DFT results

formula, symmetry, functional, theoretical energy band gap [eV]
monoclinic Mg₄HgS₂Te₃, Cm, HSE06 hybrid DFT, 2.07
trigonal Ta₂CrSi₂C₅, P3m1, SCAN+rVV10, 0.00